Calculated properties

orthorhombic SiS$_{2}$
functional: PBE+D3(BJ)
direction-averaged hole mass m$_{h}$ (harmonic mean): 1.530 m_e

Ti$_{6}$AlInC$_{2}$ (space group Pmma), superlattice, 2/2 stacking
functional: r2SCAN
DOS near E$_{F}$ (about ±0.4 eV): 0.620 states/eV per atom

ZrScRu6C2 (space group P4/mmm), 1 + 1 superlattice
functional: PBE
calculated band gap: 0.00 eV

Sb$_{2}$Se$_{2}$Te, 2D sheet, two monolayers in the same orientation, selenium above selenium
functional: PET-OMAD-S+D3(BJ) (machine-learned potential)
bilayer E$_{bind}$ per unit area: 0.395 J/m2

InSe, 2D sheet, 180°-twisted bilayer with Se in the hollow position
functional: PBE+D3(BJ)
a-axis length: 4.021 Å
mean distance to the closest neighbouring atom: 2.656 Å
thickness d from the bottommost to the topmost atom: 13.63 Å
center-to-center interlayer distance: 8.254 Å

AgPb (space group P4/mmm), superlattice, 1/1 stacking
functional: SCAN
formation energy from the elements: 0.11 eV atom⁻¹

Al$_{2}$LaYO$_{6}$ (space group R32), superlattice, 1/1 stacking
functional: r2SCAN
calculated band gap: 5.16 eV

YMnCo (space group Imma)
functional: PBEsol
DOS near E$_{F}$ (about ±0.4 eV): 1.091 states/eV per atom
spin polarisation near the Fermi level: -6.21 %
largest local spin magnetic moment μ$_{spin}$: 2.165 μB

ZrSnS$_{3}$Te (space group P1), superlattice, 3/3 stacking
functional: r2SCAN
volume: 33.2 Å³/atom

Mn2Ni2SeSTe2 (space group P3m1), 2 + 2 superlattice
functional: revTPSS
remark: doubtful
DOS near E$_{F}$ (about ±0.4 eV): 0.414 states/eV per atom
spin polarisation near the Fermi level: 38.94 %
largest local spin magnetic moment μ$_{spin}$: 3.924 μB

GaAlP2 (space group P-4m2)
functional: GFN1-xTB (tight binding)
volume: 21.9 Å³/atom

PdSnTe2 (space group P21/m)
functional: LDA
remark: doubtful: it includes the strain energy of another functional's geometry
formation energy from the elements: -0.23 eV atom⁻¹

YInCl$_{2}$, 2D sheet
functional: PBE+D3(BJ)
DOS near E$_{F}$ (about ±0.2 eV): 0.961 states/eV per atom

CuNiInSb (space group P2$_{1}$), superlattice, 2/2 stacking
functional: LDA
volume: 16.6 Å³/atom

PdRuNi2Ge2Si2 (space group Pm), 2 + 2 superlattice
functional: PBE
volume: 14.0 Å³/atom

ZnCdTe$_{2}$ (space group P3m1), superlattice, 1/1 stacking
functional: LDA
electron band mass: 0.04 m_e

Li$_{2}$SrTaNbO$_{7}$ (space group I4mm), superlattice, 1/1 stacking
functional: SevenNet-0 (machine-learned potential)
formation energy from the elements: -2.74 eV atom⁻¹

MoVTeSSe$_{2}$ (space group P3m1), superlattice, 2/2 stacking
functional: rev-vdW-DF2
ρ$_{calc}$: 6.221 g/cm³
mean distance to the closest neighbouring atom: 2.507 Å
a-axis length: 3.330 Å
lattice parameter c: 25.82 Å
mean S–neighbor distance (3 nearest neighbors): 2.403 Å
mean Te–neighbor distance (3 nearest neighbors): 2.705 Å

MnFe$_{2}$Co (space group P$\bar{6}$m2)
functional: RPBE
remark: doubtful
formation energy from the elements: 0.10 eV atom⁻¹

SiTe$_{2}$, 2D sheet
functional: PBE+D3(BJ)
workfunction: 4.71 eV

Bi$_{2}$AlRuO$_{6}$ (space group R3), superlattice, 2/2 stacking
functional: PBE
largest local spin magnetic moment μ$_{spin}$: 0.827 μB

InGaSTe, 2D sheet
functional: HSE06
remark: doubtful
electron affinity: 3.35 eV

WGaB (space group Cmcm)
functional: PBE
formation energy from the elements: -0.13 eV atom⁻¹

Ru$_{2}$IrNi (space group I4/mmm)
functional: LDA
remark: doubtful: it includes the strain energy of another functional's geometry
formation energy from the elements: 0.13 eV atom⁻¹

PdNiSTe (space group P3m1)
functional: PBE
formation energy from the elements: -0.19 eV atom⁻¹

Hg$_{4}$Se$_{2}$TeS (space group P3m1), superlattice, 1/1 stacking
functional: PBE
calculated band gap: 0.00 eV

Y2TaNbO8 (space group P-4m2), 2 + 2 superlattice
functional: SevenNet-0 (machine-learned potential)
volume: 15.2 Å³/atom

PtSSe, 2D sheet, parallel bilayer, Se-on-Pt stacking
functional: PBE+D3(BJ)
bilayer E$_{bind}$ per unit area: 0.432 J/m2

PdPtTe$_{2}$Se$_{2}$ (space group P3m1), superlattice, 1/1 stacking
functional: LDA (VWN)
calculated band gap: 0.00 eV

HfZrSeSTe2 (space group Pm), 1 + 1 superlattice
functional: PBE+D3(BJ)
calculated band gap: 0.00 eV

Pt2NiPdGe4 (space group Pm), 1 + 1 superlattice
functional: PBE
volume: 16.0 Å³/atom

NbOS, sheet, two layers, parallel, O over a hollow
functional: PBE+D3(BJ)
remark: doubtful
workfunction: 5.99 eV